DFT results

Q: What does r2SCAN+U give for GaCrTeO6 (P42nm, #102)?
A: The mean Bader charge (Ga) is 2.07 e, the mean Bader charge (Cr) is 1.94 e, the mean Bader charge (Te) is 3.47 e and the mean Bader charge (O) is -1.25 e.

Q: What does DFT (r2SCAN) give for SrRu2Ge2B (P4/mmm, #123)?
A: The permittivity at 633 nm (ε1) is 3.3 and the permittivity at 633 nm (ε2) is 14.

Task: estimate the r2SCAN+rVV10 result for Ba2ThI8 (C2/m, #12).
Answer: quadrupole coupling size (Th) 1215 MHz and highest NQR line (Th) 364 MHz

Q: What does r2SCAN+U give for Sr3CuNb2O9 (C2/m, #12)?
A: The Curie Weiss temperature is -8.9 K.

Q: What does DFT (r2SCAN) give for Cs2PtF6 (P-3m1, #164)?
A: The mean Bader basin volume (Cs) is 32.9 Å³, the mean Bader basin volume (Pt) is 12.2 Å³ and the mean Bader basin volume (F) is 15.1 Å³.

Task: estimate the r2SCAN+U result for Y5W2O12 (C2/m, #12).
Answer: magnetisation 0.046 T

Task: estimate the DFT (r2SCAN) result for Y6PtSn2 (P-62m).
Answer: mean Bader charge (Y) 1.35 e, mean Bader charge (Pt) -3.34 e and mean Bader charge (Sn) -2.39 e

Task: estimate the r2SCAN+U result for RbAcCuO3 (C2/m, #12).
Answer: electrons per atom (filled shells, Rb 4p) 5.9, band centre from the valence band top (filled shells, Rb 4p) -10.45 eV, electrons per atom (filled shells, Cu 3d) 9.3, band centre from the valence band top (filled shells, Cu 3d) -3.81 eV, electrons per atom (filled shells, Ac 6d) 1.2 and band centre from the valence band top (filled shells, Ac 6d) -2.58 eV

Task: estimate the DFT (r2SCAN) result for Ca2Ag7Al3 (P2/m, #10).
Answer: field gradient Vzz (Ca) 1.90 ×10²¹ V/m², field gradient's asymmetry (Ca) 0.33, quadrupole coupling size (Ca) 1.87 MHz and highest NQR line (Ca) 0.397 MHz

Q: What does DFT (r2SCAN) give for CuMg2WO6 (P21/c)?
A: The volume is 10.6 Å³ per atom.

Q: What does DFT (r2SCAN) give for Gd2SiO4(CO3) (P-1, #2)?
A: The bulk over shear modulus is 2.14, the longitudinal sound speed is 5.77 km/s, the transverse sound speed is 3.10 km/s, the mean sound speed is 3.46 km/s, the Debye temperature is 452 K and the minimum lattice thermal conductivity is 1.3 W/(m K).

Q: What does DFT (r2SCAN) give for GdFeB4 (Pbam)?
A: The formation energy is -0.54 eV per atom.

Q: What does DFT (r2SCAN) give for TiTa3C4 (Pm-3m, #221)?
A: The wavelength (dip in reflectance) is 420 nm and the reflectance (dip in reflectance) is 29 %.

Task: estimate the r2SCAN+rVV10 result for Rb2Li2ThS4 (C2/m, #12).
Answer: field gradient Vzz (Rb) -1.82 ×10²¹ V/m², field gradient's asymmetry (Rb) 0.22, quadrupole coupling size (Rb) 5.88 MHz, highest NQR line (Rb) 2.96 MHz, field gradient Vzz (Li) 0.046 ×10²¹ V/m² and field gradient's asymmetry (Li) 0.97

Q: What does DFT (r2SCAN) give for KHg2RhF8 (P2/m, #10)?
A: The electrons per atom (filled shells, K 3p) is 6.0, the band centre from the valence band top (filled shells, K 3p) is -11.25 eV, the electrons per atom (filled shells, Hg 5d) is 9.9, the band centre from the valence band top (filled shells, Hg 5d) is -5.39 eV, the electrons per atom (filled shells, Rh 4d) is 7.0 and the band centre from the valence band top (filled shells, Rh 4d) is -1.87 eV.

Q: What does DFT (r2SCAN) give for La2Ni3Si5 (Ibam, #72)?
A: The electrons per atom (filled shells, La 5d) is 2.5, the band centre from the Fermi level (filled shells, La 5d) is -3.17 eV, the electrons per atom (filled shells, La 4f) is 0.2, the band centre from the Fermi level (filled shells, La 4f) is -2.16 eV, the electrons per atom (filled shells, Ni 3d) is 8.9 and the band centre from the Fermi level (filled shells, Ni 3d) is -2.43 eV.

Q: What does DFT (r2SCAN) give for Pd8GeAs2 (C2/m)?
A: The bulk modulus is 158 GPa.

Task: estimate the DFT (r2SCAN) result for YCu3Zn (I4mm).
Answer: plasma frequency 5.91 eV, rms Fermi velocity 6.55 ×10⁵ m/s, resistivity times mean free path 9.73 ×10⁻¹⁶ Ω m², lowest plasma frequency 5.41 eV, highest plasma frequency 6.14 eV and resistivity times mean free path along best axis 8.93 ×10⁻¹⁶ Ω m²

Task: estimate the DFT (r2SCAN) result for Pt2SbS4 (I41/a, #88).
Answer: band centre from the Fermi level (filled shells, S 3p) -3.85 eV

Q: What does DFT (r2SCAN) give for CaZrZn17 (R3m, #160)?
A: The mean interband ε2 from 800 to 2500 nm is 57.

Task: estimate the DFT (r2SCAN) result for Cs3NaPb2F9 (P-3m1, #164).
Answer: reflectance (450 nm) 6 %, reflectance (550 nm) 4 %, reflectance (633 nm) 7 % and reflectance (650 nm) 8 %

Task: estimate the DFT (r2SCAN) result for KIrPtGe2 (I-4m2, #119).
Answer: electrons per atom (filled shells, Ge 4s) 1.6, band centre from the Fermi level (filled shells, Ge 4s) -8.35 eV, electrons per atom (filled shells, Ge 4p) 2.8 and band centre from the Fermi level (filled shells, Ge 4p) -3.24 eV

Task: estimate the DFT (r2SCAN) result for SrScGa2 (P4/mmm, #123).
Answer: mean Bader basin volume (Sr) 20.3 Å³, mean Bader basin volume (Sc) 12.8 Å³ and mean Bader basin volume (Ga) 30.1 Å³

Task: estimate the DFT (r2SCAN) result for NiPdP (P4/nmm, #129).
Answer: interband ε2 (3 eV) 14 and interband ε2 (5 eV) 7.8